At the optB88-vdW//r2SCAN+rVV10 level, the reaction Mo(CO)6 → Mo(CO)5* + CO at a full inhibitor layer of 1-octanethiol (bound by OctSH + OH* → C8H17S* + H2O; 4.5 per nm²), less one molecule per cell, on amorphous Al₂O₃ surface with an OH density of 7.2 nm⁻² (1.11 nm² periodic slab model) (remark: not checked against measurements; from a constrained structure, not a true saddle; one patch of a glass that a learned potential made; the slab has a lower form) shows a ΔE_TS (vs. separated reactants) of 3.61 eV and an energy barrier with respect to the adsorbed state of 4.22 eV. According to r2SCAN+rVV10, the reaction [C5H7O2]* + MoF6 → F* + [C5H7O2]MoF5* at a full inhibitor layer of acetylacetone (enol) (bound by Hacac → C5H7O2* + H*; 0.7 per nm²) on amorphous SiO₂ surface with an OH density of 4.1 nm⁻² (1.45 nm² periodic slab model) (remark: not checked against measurements; an unconfirmed saddle; one patch of a glass that a learned potential made; the slab has a lower form) has a ΔE_TS (vs. separated reactants) of 0.11 eV and an energy barrier with respect to the adsorbed state of 0.85 eV. At the r2SCAN+rVV10 level, the reaction HfCl4 → HfCl3* + Cl* at a full inhibitor layer of trimethoxy(phenyl)silane (bound by SiPh(OMe)3 → SiC9H13O3* + ½ H2; 1.3 per nm²), less one molecule per cell, on clean tungsten (110) surface (1.48 nm² periodic slab model) (remark: not checked against measurements) shows a ΔE_TS (vs. separated reactants) of -3.07 eV, an energy barrier with respect to the adsorbed state of 0.07 eV, an E_TS(inhibited) − E_TS(uninhibited), each at its best site of -0.05 eV and a ΔE, separated reactants → adsorbed products of -3.21 eV. According to rev-vdW-DF2//r2SCAN+rVV10, the reaction Ru(tmm)(CO)3 → C7H5O3Ru* + H* (by C-H scission; Ru(tmm)(CO)3 = tricarbonyl(trimethylenemethane)ruthenium) at a full inhibitor layer of pivalic acid (bound by tBuCOOH → C5H9O2* + ½ H2; 3.8 per nm²), less one molecule per cell, on clean ruthenium (0001) surface (1.57 nm² periodic slab model) (remark: not checked against measurements; the inhibitors move aside, over an unknown barrier; the top may be a constrained point on the way into the layer) has a ΔE_TS (vs. separated reactants) of 0.16 eV and an E_TS(inhibited) − E_TS(uninhibited), each at its best site of 3.20 eV. At the optB88-vdW//r2SCAN+rVV10 level, the reaction N-H* + HfCl4 → N-HfCl3* + HCl at a full inhibitor layer of HCOOH (bound by HCOOH + NH2* → CHO2* + NH3; 4.3 per nm²), less one molecule per cell, on a-Si₃N₄ with 4.3 NH₂/nm² and 4.3 NH/nm² (1.16 nm² periodic slab model) (remark: not checked against measurements; its edge-sharing tetrahedra may be unusually reactive; one patch of a glass that a learned potential made; the slab has a lower form) shows a ΔE_TS (vs. separated reactants) of -0.01 eV, an energy barrier with respect to the adsorbed state of 1.49 eV, an E_TS(inhibited) − E_TS(uninhibited), each at its best site of 1.21 eV, a ΔE, separated reactants → adsorbed products of -0.22 eV and a reaction energy to the fully separated products, referenced to the separated reactants of 0.31 eV. At the optB88-vdW//r2SCAN+rVV10 level, the reaction RuO4 → RuO4* (between the inhibitors) at a full inhibitor layer of acetylacetone (enol) (bound by Hacac → C5H7O2* + ½ H2; 3.4 per nm²) on pristine (100) surface of TiN (1.78 nm² periodic slab model) (remark: not checked against measurements; the top may be a constrained point on the way into the layer) shows a ΔE_TS (vs. separated reactants) of -0.53 eV. According to optB88-vdW//r2SCAN+rVV10, the reaction O-[C3H7Cl2Si]* + Hf(NMe2)4 → O-Hf(NMe2)3* + [C3H7Cl2Si]NMe2* (Hf(NMe2)4 = tetrakis(dimethylamido)hafnium) at a full inhibitor layer of trichloro(propyl)silane (bound by Si(nPr)Cl3 + H* → SiC3H7Cl2* + HCl; 2.5 per nm²) on amorphous HfO₂ surface with an OH density of 6.7 nm⁻² (1.19 nm² periodic slab model) (remark: not checked against measurements; one patch of a glass that a learned potential made) has a ΔE_TS (vs. separated reactants) of 1.48 eV and an energy barrier with respect to the adsorbed state of 2.65 eV.